At the r²SCAN molecular dynamics level, one impact of a neutral 50 eV Ar atom on bare α-Al2O3(0001) (incident along the normal, aimed at a point 0.1 Å from the highest Al atom, on a line that passes 0.10 Å from Al at the top and 1.61 Å from O 0.1 Å below the top, slab at 0 K) (remark: one trajectory, not a mean) shows an end-of-run kinetic energy of the non-escaping atoms at t = 188 fs of 9.33 eV, a ΔPE at the last time step (188 fs) of 9.92 eV and a dissipated energy E_diss from damping that mimics the surrounding solid (end of run, 188 fs) of 28.40 eV.